Crystal  Space group  System  Theory  Remark  Lowest optical phonon at the zone centre (negative if imaginary) [cm⁻¹]
ordered Cd$_{0.5}$Hg$_{0.5}$S  P3m1  under biaxial strain of +0.8% in the (10$\bar{1}$0) plane  Stillinger-Weber (force field)  -  73.87
Li$_{3}$Ga  Fm$\bar{3}$m  -  MACE-MPA-0 (machine-learned potential)  -  191.3
B$_{2}$CO  P3m1  -  rev-vdW-DF2  -  276.4
Al$_{3}$As$_{2}$Sb  P3m1  -  DFT (PBEsol)  -  35.48
ordered Ga$_{0.5}$Al$_{0.5}$Sb  P3m1  -  DFT (PBE)  -  42.58
rutile (titania)  -  -  MACE-MPA-0 (machine-learned potential)  -  -111.9
R8 elemental silicon  -  under biaxial strain of +2% in the (0001) plane  PET-MAD-S 1.6 (machine-learned potential)  -  150.7
ordered CdBeS$_{1.5}$Se$_{0.5}$  Pmm2  -  PET-MAD-S 1.6+D3(BJ) (machine-learned potential)  -  34.03
tetradymite-type Sb2SeTe2  R-3m  +1.2% uniaxial strain along [0001]  DFT (LDA)  -  49.59
indium(II) selenide  R3m  +1.5% biaxial (0001) strain at constant perpendicular cell length  PBE+D3(BJ)  -  38.56
inverse Heusler Mn$_{2}$CoAl  -  under biaxial strain of +2.4% in the (001) plane  DFT (PBEsol)  doubtful  237.8
SnPtS2Se2  Pm  -  SevenNet-l3i5+D3(BJ) (machine-learned potential)  -  71.28
Hf$_{2}$ZrSnS$_{8}$  I$\bar{4}$2m  -  SevenNet-0+D3(BJ) (machine-learned potential)  -  34.50
cubic perovskite potassium niobium oxide  -  keeping the AgNbO$_{3}$ lattice  DFT (LDA)  -  -105.6
rutile hafnium dioxide  P4$_{2}$/mnm  -  DFT (r2SCAN)  -  96.37
PdNi2  P63/mmc  -  PET-OMat-S (machine-learned potential)  -  -63.12
Al2PAs  P-4m2  +2.4% biaxial strain in the (001) plane  DFT (PBE)  -  124.4
antifluorite Mg2Sn  Fm-3m  -  DFT (PBEsol)  -  192.4
wurtzite InAs  P63mc  -  GFN1-xTB (tight binding)  -  14.99
ordered InAs$_{0.5}$Sb$_{0.5}$  P3m1  at a pressure of 1.5 GPa  optB88-vdW  -  25.86
zinc tin nitride  R3m  -  DFT (LDA)  -  93.05
ZnIn2S4  P63mc  -2% uniaxial strain along [1-100]  PBE+D3(BJ)  -  16.64
CuAu-ordered Al$_{0.5}$Ga$_{0.5}$As  -  -  r2SCAN+D4  -  100.3
ordered Si$_{0.5}$Ge$_{0.5}$  R$\bar{3}$m  +1% biaxial (0001) strain at constant perpendicular cell length  PET-MAD-S 1.6 (machine-learned potential)  -  81.64